Simulation summary

## HgI (I4/mmm)
r²SCAN+D3(BJ) results
hole eff. mass (directional harmonic avg.): 0.586 m_e

## GaSbO4 (gallium antimonate) (C2/m, monoclinic), [010], [001] shear strain component = +1.5%
GW (G0W0@r²SCAN) results
calculated band gap: 3.73 eV

## Sr2CaBr6 (C2/m), -1.5% uniaxial strain along [001]
HSE06+D3 results
a-axis lattice constant: 17.54 Å
unit cell dimension b: 4.557 Å
cell parameter along the c axis: 7.736 Å
crystallographic density Dx: 3.733 g/cm3
⟨dNN⟩: 2.970 Å
shortest Ca–neighbor distance in the first coordination shell: 2.924 Å

## GaTiF6 (R-3, rhombohedral)
PBEsol results
remark: without LO-TO splitting
ω_max(Γ): 597 cm^-1

## A15 niobium metal
r2SCAN results
bulk modulus K: 170 GPa
experiment: Nb (Im-3m): bulk modulus = 171.8 GPa (single crystal, from measured elastic constants)

## Ni7Zr (P-6m2, hexagonal)
PBEsol+DMFT results
largest long-lived d-shell local moment in the paramagnetic state: 0.276 Bohr magnetons
maximum equal-time d-shell moment: 1.050 Bohr magnetons
mass enhancement m*/m: 1.827

## MoLaN3 (P21/m, monoclinic)
GAM results
atomic volume: 17.3 Å^3/atom

## Hf2N2Se (P63/mmc, hexagonal), (0001) in-plane biaxial strain of -0.8%
mBJ results
hole eff. mass (directional harmonic avg.): 0.462 m_e

## Cd2HgSe3 (Imm2)
PBEsol results
atomic volume: 28.5 Å^3/atom

## SnMnNa2O4 (P2/m, monoclinic), ferromagnetic (010) sheets with alternating magnetization
PBEsol results
largest local magnetic moment (spin contribution): 4.361 Bohr magnetons
ΔE vs. FM start: -17.92 meV per Mn atom

## Pd9MnNb2 (P4/mmm, tetragonal)
r²SCAN+rVV10 results
calculated band gap: 0.00 eV

## TlLiNaPO4 (I-4, tetragonal)
r²SCAN+D3(BJ) results
electron effective mass: 0.69 m_e

## AlZn4Hf5 (P4/mmm, tetragonal)
PBEsol+SOC results
formation energy from the elements: -0.22 eV/atom

## BaMoO4 (I41/a), at 16 GPa
r2SCAN results
electron effective mass: 1.97 m_e

## Cd2Pd2Ba3 (Immm, orthorhombic)
PET-OMat-S (machine-learned potential) results
bulk modulus K: 27 GPa

## CuCo3TiTa (R3m, rhombohedral), +0.8% axial strain in the [0001] direction
MACE-MPA-0 (machine-learned potential) results
strain energy: 0.575 meV atom⁻¹
uniaxial stress (+ tensile, − compressive): 1.802 GPa

## ZnCuF5 (C2/m, monoclinic)
SevenNet-0 (machine-learned potential) results
formation energy from the elements: -1.67 eV/atom

## CoLaAs (I41md, tetragonal)
PBEsol results
C33: 180.5 GPa
C44: 36.09 GPa
Poisson's ratio νH in the Hill approximation: 0.339
polycrystalline P-wave velocity: 4.660 km s⁻¹
aggregate shear-wave velocity VS: 2.299 km s⁻¹
Debye temperature from elastic constants: 284.9 K

## HgBe3S4 (P-43m, cubic)
r2SCAN results
calculated band gap: 2.73 eV

## BaCa3O4 (Cmmm)
vdW-DF2 results
calculated Eg (direct): 2.961 eV

## PdRbCsSi2 (P3m1, trigonal)
LDA results
formation energy from the elements: 0.03 eV/atom

## NaGdO2 (R-3m)
SCAN0 results
magnetic moment per atom: 1.75 μ_B/atom

## Ba2Ca2Zn2AsPBi2 (Cm)
SOGGA results
atomic volume: 28.1 Å^3/atom

## ordered MoS1.5Te0.25Se0.25 (Pm, monoclinic)
r²SCAN+D3(BJ) results
crystallographic density Dx: 5.689 g/cm3
⟨dNN⟩: 2.440 Å
a-axis lattice constant: 5.587 Å
unit cell dimension b: 3.230 Å
cell parameter along the c axis: 12.79 Å
β angle of the conventional unit cell: 98.37 °

## Sn2Zn2Sr3 (Immm, orthorhombic), (001) in-plane biaxial strain of -1.5%
PBEsol results
DOS near EF (about ±0.2 eV): 0.542 states/eV per atom
strain energy: 3.672 meV atom⁻¹
mean biaxial stress (tension positive): -1.149 GPa

## LaCu5 (F-43m)
vdW-DF-cx results
formation energy from the elements: -0.11 eV/atom
experiment: LaCu5 (P6/mmm): formation enthalpy = -75.7 kJ/mol (298 K)

## VTe2 (vanadium ditelluride) (P63mc, hexagonal)
LDA results
DOS near EF (about ±0.2 eV): 0.957 states/eV per atom
largest local magnetic moment (spin contribution): 0.000 Bohr magnetons

## Li2AgAsSeS3 (Cm)
HSE06 results
calculated Eg (direct): 2.489 eV
median energy of optical excitations: 5.914 eV

## W4Nb5 (P-3m1, trigonal)
OFR2 results
DOS near EF (about ±0.2 eV): 0.715 states/eV per atom

## HgCl2 (mercury(II) chloride) (P-3m1, trigonal)
rev-vdW-DF2 results
formation energy from the elements: -0.69 eV/atom
experiment: HgCl2 (Pnma): formation enthalpy = -224.3 kJ/mol, or -0.7749 eV/atom (298.15 K)

## Al9Fe2 (P21/c, monoclinic)
SevenNet-0 (machine-learned potential) results
formation energy from the elements: -0.32 eV/atom

## SbInO3 (Pnma)
vdW-DF-cx results
calculated band gap: 1.66 eV